Calculated properties

the reaction Ru(C2H5)Cp(CO)2* → Ru(cyclo[CCHCHCHCH])(C2H5)(CO)2* + H* on Ru(10-15)
functional: harmonic transition-state theory on RPBE//rev-vdW-DF2
log10 of the forward rate constant in s⁻¹ at 200 °C: 9.2
log10 of the forward rate constant in s⁻¹ at 300 °C: 9.7
log10 of the forward rate constant in s⁻¹ at 400 °C: 10.1
log10 of the reverse reaction rate per site in s⁻¹ at unit coverages and 300 °C: -1.1
log10 of the reaction probability per gas-surface collision at 300 °C: -3.3

the reaction Ti(CH3CH(CH3)O)2(NH)* + H* → Ti(CH3CH(CH3)O)(NH)* + CH3CH(CH3)OH* on N/Ti-terminated TiN(100)
functional: harmonic transition-state theory on r2SCAN+rVV10//rev-vdW-DF2
remark: the same calculation in rev-vdW-DF2 missed its lab check on barriers; the saddle is only one stage's, and another may be higher; DFT didn't follow the whole path
base-10 logarithm of the per-site forward rate constant in s⁻¹ at 200 °C and unit coverages: -7.1
base-10 logarithm of the per-site forward rate constant in s⁻¹ at 300 °C and unit coverages: -3.7
base-10 logarithm of the per-site forward rate constant in s⁻¹ at 400 °C and unit coverages: -1.3

reaction NiCp(NO)* → Ni(Cp)* + NO* on Ni-terminated δ-Ni2Si(100) (axes b < a < c)
functional: harmonic transition-state theory on RPBE//rev-vdW-DF2
log10 of the forward rate constant in s⁻¹ at 200 °C: 9.4
log10 of the forward rate constant in s⁻¹ at 300 °C: 10.2
log10 of the forward rate constant in s⁻¹ at 400 °C: 10.8
log10 of the reverse reaction rate per site in s⁻¹ at unit coverages and 300 °C: 7.7
log10 of the reaction probability per gas-surface collision at 300 °C: 0.0

the reaction cyclo[C(CH2CH3)(SiCl3)CHCHCHCH]* → cyclo[C(CH2CH3)(SiCl2)CHCHCHCH]* + Cl* on Si-terminated IrSi(011) (axes b < a < c)
functional: harmonic transition-state theory on RPBE//rev-vdW-DF2
log10 of the forward rate constant in s⁻¹ at 200 °C: -11.8
log10 of the forward rate constant in s⁻¹ at 300 °C: -7.4
log10 of the forward rate constant in s⁻¹ at 400 °C: -4.3
log10 of the reverse reaction rate per site in s⁻¹ at unit coverages and 300 °C: -19.1
log10 of the reaction probability per gas-surface collision at 300 °C: -26.8

reaction Ti(N(CH3)2)2Cl* → Ti(N(CH3)2)2* + Cl* on Si-terminated C54-TiSi2(111)
functional: harmonic transition-state theory on RPBE//rev-vdW-DF2
log10 of the forward rate constant in s⁻¹ at 200 °C: 7.8
log10 of the forward rate constant in s⁻¹ at 300 °C: 8.7
log10 of the forward rate constant in s⁻¹ at 400 °C: 9.4
log10 of the reverse reaction rate per site in s⁻¹ at unit coverages and 300 °C: 11.4

*CHC + *O → *C2 + *OH on Ir(211)
functional: harmonic transition-state theory on RPBE//rev-vdW-DF2
base-10 logarithm of the per-site forward rate constant in s⁻¹ at 200 °C and unit coverages: -11.6
base-10 logarithm of the per-site forward rate constant in s⁻¹ at 300 °C and unit coverages: -7.3
base-10 logarithm of the per-site forward rate constant in s⁻¹ at 400 °C and unit coverages: -4.2
log10 of the reverse reaction rate per site in s⁻¹ at unit coverages and 300 °C: -2.9

splitting of surface-bound SiH$_{4}$ into adsorbed SiH$_{3}$ and one hydrogen adatom on the silicon-terminated (112) face of tetragonal MoSi$_{2}$ precovered with 14.5 fluorine atoms per square nanometer, in-plane cell area 1.24 nm²
functional: harmonic transition-state theory on rev-vdW-DF2
remark: this method missed its lab check on clean surfaces' barriers; the surface itself rearranges; the layer has a lower arrangement that the search missed; the barrier may be too high, as the path starts above the reactants' lowest state; the saddle has no imaginary mode on a rigid slab; the layer rearranges into a higher form than its reference, and a lower one may exist; may include a further rebuilding of the surface
log10 of the forward rate constant in s⁻¹ at 200 °C: -1.9
log10 of the forward rate constant in s⁻¹ at 300 °C: 0.3
log10 of the forward rate constant in s⁻¹ at 400 °C: 1.8

Mo(NH)(CO)* dissociation to Mo(NH)* + CO* on β-Mo$_{2}$N(001) (Mo/N termination)
functional: harmonic transition-state theory on RPBE//rev-vdW-DF2
remark: an earlier saddle may be higher
log10 of the forward rate constant in s⁻¹ at 200 °C: 6.8
log10 of the forward rate constant in s⁻¹ at 300 °C: 7.9
log10 of the forward rate constant in s⁻¹ at 400 °C: 8.7

the reaction cyclo[CCCHCH(O)CHCH]* + O* → cyclo[CCCCHCH(O)CH]* + OH* on Mo(110)
functional: harmonic transition-state theory on r2SCAN+rVV10//rev-vdW-DF2
remark: the same calculation in rev-vdW-DF2 missed its lab check on barriers
base-10 logarithm of the per-site forward rate constant in s⁻¹ at 200 °C and unit coverages: -8.7
base-10 logarithm of the per-site forward rate constant in s⁻¹ at 300 °C and unit coverages: -4.9
base-10 logarithm of the per-site forward rate constant in s⁻¹ at 400 °C and unit coverages: -2.2
log10 of the reverse reaction rate per site in s⁻¹ at unit coverages and 300 °C: 6.5

*CCHCH(O)CH$_{2}$CC + *O → *CCCH$_{2}$CH(O)CC + *OH on W(110)
functional: harmonic transition-state theory on RPBE//rev-vdW-DF2
base-10 logarithm of the per-site forward rate constant in s⁻¹ at 200 °C and unit coverages: -5.7
base-10 logarithm of the per-site forward rate constant in s⁻¹ at 300 °C and unit coverages: -2.3
base-10 logarithm of the per-site forward rate constant in s⁻¹ at 400 °C and unit coverages: 0.1
log10 of the reverse reaction rate per site in s⁻¹ at unit coverages and 300 °C: 7.5

reaction SiO* → O* + Si* on Si-terminated Mo$_{5}$Si$_{3}$(110)
functional: harmonic transition-state theory on r2SCAN+rVV10//rev-vdW-DF2
remark: the same calculation in rev-vdW-DF2 missed its lab check on barriers
log10 of the forward rate constant in s⁻¹ at 200 °C: 8.3
log10 of the forward rate constant in s⁻¹ at 300 °C: 9.1
log10 of the forward rate constant in s⁻¹ at 400 °C: 9.7
log10 of the reverse reaction rate per site in s⁻¹ at unit coverages and 300 °C: 6.5
log10 of the reaction probability per gas-surface collision at 300 °C: 0.0

the reaction CH* + O* → OH* + C* on Rh(211)
functional: harmonic transition-state theory on RPBE//rev-vdW-DF2
base-10 logarithm of the per-site forward rate constant in s⁻¹ at 200 °C and unit coverages: 2.0
base-10 logarithm of the per-site forward rate constant in s⁻¹ at 300 °C and unit coverages: 3.8
base-10 logarithm of the per-site forward rate constant in s⁻¹ at 400 °C and unit coverages: 5.2
log10 of the reverse reaction rate per site in s⁻¹ at unit coverages and 300 °C: 1.6

the reaction Al(CH3CH(CH2)CH3)2F* → Al(CH3CH(CH2)CH3)2* + F* on Al/Ni-terminated NiAl(110)
functional: harmonic transition-state theory on RPBE//rev-vdW-DF2
remark: no saddle was found on the path
log10 of the forward rate constant in s⁻¹ at 200 °C: 9.3
log10 of the forward rate constant in s⁻¹ at 300 °C: 10.3
log10 of the forward rate constant in s⁻¹ at 400 °C: 11.0
log10 of the reaction probability per gas-surface collision at 300 °C: -7.2

surface reaction TaBr$_{5}$* + Al* → TaBr$_{4}$* + AlBr* on the Al-terminated Al$_{3}$Ta(110) surface
functional: harmonic transition-state theory on r2SCAN+rVV10//rev-vdW-DF2
remark: the same calculation in rev-vdW-DF2 missed its lab check on barriers; the saddle has no imaginary mode on a rigid slab; a lower path, on which other bonds change too, may exist; further bonds break past the saddle
base-10 logarithm of the per-site forward rate constant in s⁻¹ at 200 °C and unit coverages: 3.9
base-10 logarithm of the per-site forward rate constant in s⁻¹ at 300 °C and unit coverages: 5.3
base-10 logarithm of the per-site forward rate constant in s⁻¹ at 400 °C and unit coverages: 6.4

surface reaction SiH$_{3}$N(CH$_{3}$)$_{2}$(a) → SiH$_{2}$N(CH$_{3}$)$_{2}$(a) + H(a) on the Si termination of HfSi(210) (unit cell axes b < c < a)
functional: harmonic transition-state theory on r2SCAN+rVV10//rev-vdW-DF2
remark: the same calculation in rev-vdW-DF2 missed its lab check on barriers
log10 of the forward rate constant in s⁻¹ at 200 °C: 12.4
log10 of the forward rate constant in s⁻¹ at 300 °C: 12.6
log10 of the forward rate constant in s⁻¹ at 400 °C: 12.7
log10 of the reverse reaction rate per site in s⁻¹ at unit coverages and 300 °C: 9.9
log10 of the reaction probability per gas-surface collision at 300 °C: 0.0

SiI$_{2}$CH$_{3}$* → CH$_{3}$* + SiI$_{2}$* on the Si-terminated ZrSi$_{2}$(021) surface (c < a < b)
functional: harmonic transition-state theory on rev-vdW-DF2
remark: this method missed its lab check on barriers; only an estimate, as no saddle converged
log10 of the forward rate constant in s⁻¹ at 200 °C: -2.5
log10 of the forward rate constant in s⁻¹ at 300 °C: 0.2
log10 of the forward rate constant in s⁻¹ at 400 °C: 2.0
log10 of the reverse reaction rate per site in s⁻¹ at unit coverages and 300 °C: -2.9

dissociation step *CH$_{3}$N(C)CH$_{2}$CH$_{2}$N(C)CH$_{2}$ → *CH$_{3}$N(C)CH$_{2}$CH$_{2}$NC + *CH$_{2}$ on the (110) facet of CoAl terminated by both Al and Co
functional: harmonic transition-state theory on optB88-vdW//rev-vdW-DF2
remark: the same calculation in rev-vdW-DF2 missed its lab check on barriers
log10 of the forward rate constant in s⁻¹ at 200 °C: 5.0
log10 of the forward rate constant in s⁻¹ at 300 °C: 6.4
log10 of the forward rate constant in s⁻¹ at 400 °C: 7.4
log10 of the reverse reaction rate per site in s⁻¹ at unit coverages and 300 °C: 0.0

the reaction NbCl5* → NbCl4* + Cl* on Si-terminated NbSi2(10-12)
functional: harmonic transition-state theory on r2SCAN+rVV10//rev-vdW-DF2
remark: the same calculation in rev-vdW-DF2 missed its lab check on barriers; the surface itself rearranges; it probably has a faster way to split
log10 of the forward rate constant in s⁻¹ at 200 °C: 12.4
log10 of the forward rate constant in s⁻¹ at 300 °C: 12.5
log10 of the forward rate constant in s⁻¹ at 400 °C: 12.6
log10 of the reverse reaction rate per site in s⁻¹ at unit coverages and 300 °C: 5.5
log10 of the reaction probability per gas-surface collision at 300 °C: 0.0

C6* (chain) → 2 CCC* on Al-terminated Al$_{3}$Ti(110), chain-C6: a chain of bare carbon atoms
functional: harmonic transition-state theory on rev-vdW-DF2
remark: this method missed its lab check on barriers; the surface itself rearranges
log10 of the forward rate constant in s⁻¹ at 200 °C: 10.1
log10 of the forward rate constant in s⁻¹ at 300 °C: 10.6
log10 of the forward rate constant in s⁻¹ at 400 °C: 10.9
log10 of the reverse reaction rate per site in s⁻¹ at unit coverages and 300 °C: -5.2

AlHCl(a) → AlCl(a) + H(a) on the Ni(111) facet
functional: harmonic transition-state theory on RPBE//rev-vdW-DF2
remark: the saddle is mainly another motion than the bond's breaking
log10 of the forward rate constant in s⁻¹ at 200 °C: 12.1
log10 of the forward rate constant in s⁻¹ at 300 °C: 12.2
log10 of the forward rate constant in s⁻¹ at 400 °C: 12.3
log10 of the reverse reaction rate per site in s⁻¹ at unit coverages and 300 °C: 3.8

reaction Rh(CH3C(O)CHC(CH2)O)(CO)2* → Rh(CO)2* + CH3C(O)CHC(CH2)O* on Si-terminated MnP-type RhSi(011) (axes b < a < c)
functional: harmonic transition-state theory on r2SCAN+rVV10//rev-vdW-DF2
remark: the same calculation in rev-vdW-DF2 missed its lab check on barriers; only an estimate, as no saddle converged
log10 of the forward rate constant in s⁻¹ at 200 °C: 11.9
log10 of the forward rate constant in s⁻¹ at 300 °C: 12.1
log10 of the forward rate constant in s⁻¹ at 400 °C: 12.2
log10 of the reverse reaction rate per site in s⁻¹ at unit coverages and 300 °C: 2.9

decomposition of chemisorbed or physisorbed CH$_{3}$NCH$_{2}$ to surface-bound CH$_{2}$NCH$_{2}$ and H on Ni/Si-terminated NiSi(111)
functional: harmonic transition-state theory on r2SCAN+rVV10//rev-vdW-DF2
remark: the same calculation in rev-vdW-DF2 missed its lab check on barriers
log10 of the forward rate constant in s⁻¹ at 200 °C: 2.3
log10 of the forward rate constant in s⁻¹ at 300 °C: 4.1
log10 of the forward rate constant in s⁻¹ at 400 °C: 5.4
log10 of the reverse reaction rate per site in s⁻¹ at unit coverages and 300 °C: 2.0
log10 of the reaction probability per gas-surface collision at 300 °C: 0.0

the reaction SiHCl2* → SiHCl* + Cl* on Si-terminated Mo3Si(110)
functional: harmonic transition-state theory on RPBE//rev-vdW-DF2
log10 of the forward rate constant in s⁻¹ at 200 °C: 10.3
log10 of the forward rate constant in s⁻¹ at 300 °C: 10.6
log10 of the forward rate constant in s⁻¹ at 400 °C: 10.9
log10 of the reverse reaction rate per site in s⁻¹ at unit coverages and 300 °C: 11.0

the reaction CH3C* → CH3* + C* on Si-terminated NiSi2(111)
functional: harmonic transition-state theory on optB88-vdW//rev-vdW-DF2
remark: the same calculation in rev-vdW-DF2 missed its lab check on barriers; a stray imaginary mode, so a lower structure may lie near
log10 of the forward rate constant in s⁻¹ at 200 °C: -8.9
log10 of the forward rate constant in s⁻¹ at 300 °C: -4.9
log10 of the forward rate constant in s⁻¹ at 400 °C: -2.1
log10 of the reverse reaction rate per site in s⁻¹ at unit coverages and 300 °C: -2.8

surface decomposition of CH$_{2}$CCHCCH$_{2}$* to CH$_{2}$CCHCCH* + H* on the Al termination of θ-CuAl$_{2}$(001)
functional: harmonic transition-state theory on rev-vdW-DF2
remark: this method missed its lab check on barriers
log10 of the forward rate constant in s⁻¹ at 200 °C: 2.8
log10 of the forward rate constant in s⁻¹ at 300 °C: 4.7
log10 of the forward rate constant in s⁻¹ at 400 °C: 6.0
log10 of the reverse reaction rate per site in s⁻¹ at unit coverages and 300 °C: 9.7

reaction TaH3Cp2* + H* → TaH3(Cp)* + CpH* on Si-terminated TaSi2(10-12)
functional: harmonic transition-state theory on RPBE//rev-vdW-DF2
remark: a lower path, on which other bonds change too, may exist; only an estimate, as no saddle converged; further bonds break past the saddle
base-10 logarithm of the per-site forward rate constant in s⁻¹ at 200 °C and unit coverages: -7.7
base-10 logarithm of the per-site forward rate constant in s⁻¹ at 300 °C and unit coverages: -4.1
base-10 logarithm of the per-site forward rate constant in s⁻¹ at 400 °C and unit coverages: -1.5